Computed values

gas-phase reaction ZnH(OH) → Zn(OH) + H; PBE0-D3(BJ); length of the Zn-H bond to the dissociating ligand before dissociation 1.496 Å; sum of Wiberg-Mayer bond orders to the leaving ligand 0.68; k_rel (relaxed force constant) of the bond undergoing dissociation 244 N/m; q_Bader(leaving ligand) in the reactant -0.30 e; De (frozen fragment geometries) 342 kJ mol⁻¹
gas-phase reaction ZnHMe → ZnMe + H; PBE0-D3(BJ); length of the Zn-H bond to the dissociating ligand before dissociation 1.526 Å; sum of Wiberg-Mayer bond orders to the leaving ligand 0.55; k_rel (relaxed force constant) of the bond undergoing dissociation 220 N/m; q_Bader(leaving ligand) in the reactant -0.37 e; De (frozen fragment geometries) 334 kJ mol⁻¹
gas-phase reaction ZnH(OEt) → Zn(OEt) + H; PBE0-D3(BJ); length of the Zn-H bond to the dissociating ligand before dissociation 1.495 Å; sum of Wiberg-Mayer bond orders to the leaving ligand 0.68; k_rel (relaxed force constant) of the bond undergoing dissociation 244 N/m; q_Bader(leaving ligand) in the reactant -0.30 e; De (frozen fragment geometries) 342 kJ mol⁻¹